Calculated properties

Compound  Space group  System  Theory  Result  expt.
Ca$_2$Zn$_3$Se$_4$Te  R3m, #160  -  M06-SX  calculated smallest direct gap 1.480 eV  -
InAl$_3$N$_2$As$_2$  P3m1, #156  +0.5% biaxial strain parallel to (11$\bar{2}$0)  HSE06  density of states within about 0.2 eV of the Fermi level 0.051 states/eV per atom  -
SrAu$_2$Si$_2$  I4/mmm, #139  with the lattice vectors of SrCu$_2$Si$_2$  LDA  density of states within about 0.2 eV of the Fermi level 0.259 states/eV per atom  -
Y6NbO12  R-3  -  MACE-MPA-0 (machine-learned potential)  volume 14.0 Å³/atom  -
ZnSiAs$_2$  R3m, #160  -1% biaxial strain parallel to (11$\bar{2}$0)  HSE06  calculated band gap 0.00 eV  unstrained ZnSiAs2 (I-42d): band gap = 1.74 eV
GePb4C  Cm  -  r2SCAN  lowest optical phonon at the zone centre (negative if imaginary) 14.63 cm⁻¹  -
Al4N2PAs  Pm  -  PBEsol  volume 15.4 Å³/atom  -
La2AlSi  Amm2  -  WC  density of states within about 0.2 eV of the Fermi level 0.956 states/eV per atom; mean Fermi velocity 2.542 10⁵ m/s; Drude plasma energy (mean over directions) 2.920 eV; resistivity times mean free path, ρλ (mean over directions) 18.10 10⁻¹⁶ Ω m²  -
Ti2V3Ni  R-3m  -  PBEsol  bulk modulus 175 GPa  -
α-Ti  -  sheared by +1.8% between the [0001] and [11$\bar{2}$0] axes  HSE03  calculated band gap 0.00 eV  unstrained Ti (P63/mmc): band gap = 0 eV (a metal, no gap)
BiInS$_3$  R$\bar{3}$, #148  -  r2SCAN  volume 24.9 Å³/atom  -
In3AsSb2  P3m1  -  WC  density of states within about 0.2 eV of the Fermi level 0.051 states/eV per atom  -
Ti2ZnN  C2/m  -  optPBE-vdW  volume 13.3 Å³/atom  -
SnCdS$_2$  P3m1, #156  -  HSE06  calculated band gap 1.56 eV  -
MgPbSn$_2$Te$_4$  P2/m, #10  +4.5% (001) biaxial strain, out-of-plane dimension fixed  PBEsol  energy relative to the unstrained cell 35.14 meV/atom; mean in-plane stress, positive in tension 3.758 GPa  -
Sc$_2$Si  Cmcm, #63  with the lattice vectors of Y$_2$Si  HSE03+SOC  density of states within about 0.2 eV of the Fermi level 0.411 states/eV per atom  -